Computed values

r²SCAN gives OsSrB [P4/nmm] a rigidity modulus of 24 GPa and a Young's modulus of elasticity of 61 GPa.
r²SCAN predicts that CuPdCa2As2 [P-6m2] has a rigidity modulus of 38 GPa and a Young's modulus of elasticity of 96 GPa.
r²SCAN gives Co5Al4Si2 [Immm] a rigidity modulus of 116 GPa and a Young's modulus of elasticity of 285 GPa.
r²SCAN gives BiYLa [I4/mmm] a rigidity modulus of 25 GPa and a Young's modulus of elasticity of 64 GPa.